Simulation summary

| Formula | Symmetry | Theory | Result |
|---|---|---|---|
| Ba₄Bi₃FeO₁₂ | Im3̄m, No. 229 | r2SCAN+U | Bi quadrupolar coupling magnitude 20.6 MHz; maximum bismuth nuclear quadrupole resonance (NQR) frequency 3.44 MHz; EFG V_zz (Fe) 0.00 ×10²¹ V/m² |
| Rb₃NpO₄(OH)₂·3H₂O | C2/c, No. 15 | r2SCAN meta-GGA | E_form -1.66 eV per atom |
| SrIrPtGa₂ | P4/nmm, No. 129 | r2SCAN meta-GGA | average Bader volume per Sr atom 17.4 Å³; average Bader volume per Ir atom 26.8 Å³; average Bader volume per Pt atom 23.5 Å³; average Bader volume per Ga atom 14.4 Å³ |
| Ti₃Bi | Pm3̄n, No. 223 | r2SCAN meta-GGA | unscreened intraband plasma energy 2.65 eV; lowest plasmon energy ħω_pl 17.19 eV; −ε_1/ε_2 at 633 nm 0.12; solar absorptivity of the opaque material 43 %; T_vis of a 10 nm film 25 %; mean imaginary dielectric constant ε₂ due to interband transitions at wavelengths of 800 to 2500 nm 42 |
| PbBiVO₅ | P1̄, No. 2 | r2SCAN meta-GGA | bulk modulus B_0 23 GPa |
| BaMgGaAl2 | Imm2 | r2SCAN meta-GGA | number of 3p electrons per aluminum atom in filled states 2.6; centre of gravity of the occupied Al 3p states with respect to the Fermi energy -2.38 eV |
| BaGeS₃ | P2₁/c, No. 14 | HSE06 hybrid DFT | calculated minimum vertical gap between the valence and conduction bands 3.62 eV; calculated band gap with SOC 3.46 eV |
| PbInCrCl₆ | P312, No. 149 | HSE06 hybrid DFT | calculated bandgap energy 2.30 eV |
| Na₃In₃TcO₈ | R3̄m, No. 166 | r2SCAN shifted to the HSE06 gap | long-wavelength refractive index 1.93; optical dielectric constant 3.72; refractive index n (λ = 589 nm) 1.98; long-wavelength refractive-index anisotropy 0.169; birefringence value (Δn) at λ = 589 nm 0.198; V-number 23 |
| Pd3Zn5 | Cmmm | r2SCAN meta-GGA | reflectivity (450 nm) 45 %; reflectivity (550 nm) 59 %; reflectivity (633 nm) 68 %; reflectivity (650 nm) 70 % |
| K₂ThSnTe₄ | P2/m, No. 10 | r2SCAN+rVV10 | linear pressure coefficient of E_g -113 meV/GPa; calculated V(dE_g/dV) 3.30 eV; calculated volume deformation potential of the minimum direct band gap 2.82 eV; inverse volume compressibility 29.1 GPa |
| Y₂MgPtO₆ | P2₁/c, No. 14 | HSE06 hybrid DFT | calculated minimum vertical gap between the valence and conduction bands 3.96 eV; calculated band gap with SOC 3.89 eV; calculated minimum vertical band gap in the presence of SOC 3.89 eV |